With HSE06, we obtain for trigonal CsLiPaCl6 in P-31c a theoretical E_gap of 3.5 eV.
Calculations on hexagonal Y3Al4Si2 in P-62m with r2SCAN yield an Y 4d orbital occupancy per atom of 2.3, a band center ε_4d − EF of occupied Y states of -2.56 eV, an Al 3p orbital occupancy per atom of 2.1, a band center ε_3p − EF of occupied Al states of -3.73 eV, a Si 3p orbital occupancy per atom of 3.0 and a band center ε_3p − EF of occupied Si states of -3.01 eV.
Calculations on orthorhombic La2NiIr in Amm2 with r2SCAN yield a Ni–Ir nearest-neighbor distance of 2.73 Å, a La–Ir nearest-neighbor distance of 2.97 Å and a La–Ni nearest-neighbor distance of 2.98 Å.
With r2SCAN+U, we obtain for tetragonal Rb2PuO4 in I4/mmm a Pu–O nearest-neighbor distance of 1.88 Å and a Rb–O nearest-neighbor distance of 2.93 Å.